{"formula": "Ti₈O₁₃", "sg": "R3̄", "case": "temperature: 300, bands: hse06, doping: 19", "xc": "Boltzmann transport at a constant relaxation time (r²SCAN's bands fitted to HSE06's, with spin-orbit coupling)", "Seebeck coefficient with 10¹⁹ electrons per cm³ at 300 K from the bands alone [μV/K]": -406, "conductivity mass with 10¹⁹ electrons per cm³ at 300 K [mₑ]": 0.73, "complexity factor with 10¹⁹ electrons per cm³ at 300 K": 5.8, "peak power factor with electrons at 300 K for 10 fs [μW/(cm K²)]": 21.5, "peak power factor with electrons at 300 K for 10 fs along the best axis [μW/(cm K²)]": 23.6, "ratio of the best axis's peak power factor with electrons at 300 K to the worst axis's at that doping": 1.2}